DFT results

Calculations on Au4 Ba2 Ge3 Sn1 [P-4m2, tetragonal] with r2SCAN meta-GGA yield a n(Sn 5p) per atom summed over filled states of 2.9, an occupied Sn 5p band center relative to the Fermi level of -3.04 eV, a n(Ge 4s) per atom summed over filled states of 1.7, an occupied Ge 4s band center relative to the Fermi level of -8.30 eV, a n(Ge 4p) per atom summed over filled states of 3.2 and an occupied Ge 4p band center relative to the Fermi level of -2.92 eV.
With r2SCAN meta-GGA, we obtain for Ag1 F5 K1 [C2/m, monoclinic] a n(K 3p) per atom summed over filled states of 6.0, an occupied K 3p band center relative to the Fermi level of -10.04 eV, a n(Ag 4d) per atom summed over filled states of 8.6, an occupied Ag 4d band center relative to the Fermi level of -4.95 eV, a n(F 2p) per atom summed over filled states of 5.5 and an occupied F 2p band center relative to the Fermi level of -2.46 eV.
With r2SCAN+rVV10, we obtain for C10H4O2S4 [P-1] a n(C 2p) per atom summed over filled states of 2.6, a barycentre of the filled part of the C 2p band referenced to the valence band edge Ev of -5.48 eV, a n(H 1s) per atom summed over filled states of 0.7, a barycentre of the filled part of the H 1s band referenced to the valence band edge Ev of -6.16 eV, a n(O 2p) per atom summed over filled states of 4.5 and a barycentre of the filled part of the O 2p band referenced to the valence band edge Ev of -3.99 eV.
With r2SCAN meta-GGA, we obtain for Al1 Ga5 Mg6 [Immm, orthorhombic] a n(Ga 4s) per atom summed over filled states of 1.5, an occupied Ga 4s band center relative to the Fermi level of -6.05 eV, a n(Ga 4p) per atom summed over filled states of 2.8, an occupied Ga 4p band center relative to the Fermi level of -3.07 eV, a n(Al 3p) per atom summed over filled states of 2.7 and an occupied Al 3p band center relative to the Fermi level of -3.34 eV.
With r2SCAN meta-GGA, we obtain for CaHfWO6 [P-31c] a n(Hf 5d) per atom summed over filled states of 1.7, a barycentre of the filled part of the Hf 5d band referenced to the valence band edge Ev of -2.95 eV, a n(W 5d) per atom summed over filled states of 3.0, a barycentre of the filled part of the W 5d band referenced to the valence band edge Ev of -4.03 eV, a n(O 2p) per atom summed over filled states of 4.9 and a barycentre of the filled part of the O 2p band referenced to the valence band edge Ev of -1.92 eV.
With r2SCAN+rVV10, we obtain for Ba2 Ni1 P1 [R3m, rhombohedral] a n(Ba 5p) per atom summed over filled states of 6.0, an occupied Ba 5p band center relative to the Fermi level of -14.09 eV, a n(Ni 3d) per atom summed over filled states of 9.0, an occupied Ni 3d band center relative to the Fermi level of -1.65 eV, a n(P 3p) per atom summed over filled states of 4.6 and an occupied P 3p band center relative to the Fermi level of -3.20 eV.
With r2SCAN meta-GGA, we obtain for CeCo9Ga4 [I4/mcm] a n(Ce 5d) per atom summed over filled states of 2.4, an occupied Ce 5d band center relative to the Fermi level of -2.75 eV, a n(Ce 4f) per atom summed over filled states of 1.1, an occupied Ce 4f band center relative to the Fermi level of -0.61 eV, a n(Co 3d) per atom summed over filled states of 7.8 and an occupied Co 3d band center relative to the Fermi level of -2.64 eV.
Calculations on C7H5Cl5OTi [P-1, triclinic] with r2SCAN+rVV10 yield a n(O 2p) per atom summed over filled states of 4.6, a barycentre of the filled part of the O 2p band referenced to the valence band edge Ev of -4.57 eV, a n(Cl 3p) per atom summed over filled states of 5.3 and a barycentre of the filled part of the Cl 3p band referenced to the valence band edge Ev of -1.99 eV.
Calculations on Cr1 P1 Zr1 [P4/nmm, tetragonal] with r2SCAN meta-GGA yield a n(Zr 4d) per atom summed over filled states of 3.2, an occupied Zr 4d band center relative to the Fermi level of -2.72 eV, a n(Cr 3d) per atom summed over filled states of 5.1, an occupied Cr 3d band center relative to the Fermi level of -2.49 eV, a n(P 3p) per atom summed over filled states of 3.8 and an occupied P 3p band center relative to the Fermi level of -4.77 eV.
With r2SCAN+rVV10, we obtain for Au1 F6 Sn1 [P-1, triclinic] a n(F 2p) per atom summed over filled states of 5.6 and a barycentre of the filled part of the F 2p band referenced to the valence band edge Ev of -3.68 eV.
With r2SCAN meta-GGA, we obtain for Rb2Mg(SO4)2·6H2O [P2_1/c, monoclinic] a n(Rb 4p) per atom summed over filled states of 6.0, a barycentre of the filled part of the Rb 4p band referenced to the valence band edge Ev of -8.20 eV, a n(H 1s) per atom summed over filled states of 0.4, a barycentre of the filled part of the H 1s band referenced to the valence band edge Ev of -6.76 eV, a n(S 3p) per atom summed over filled states of 1.2 and a barycentre of the filled part of the S 3p band referenced to the valence band edge Ev of -5.51 eV.
With r2SCAN meta-GGA, we obtain for Cu1 In1 S3 Zr1 [Cmcm, orthorhombic] a n(S 3p) per atom summed over filled states of 4.7 and a barycentre of the filled part of the S 3p band referenced to the valence band edge Ev of -3.57 eV.